crystal	space group	theory	result
MnV2O6	Pbcn	r2SCAN+U, with HSE06's ε∞	highest optical phonon frequency for q → 0 including the nonanalytic term 900 cm^-1; largest principal refractive index 2.68
V2NiO6	No. 14	r2SCAN, with HSE06's ε∞	highest optical phonon frequency for q → 0 including the nonanalytic term 912 cm^-1; birefringence in the static limit 3.11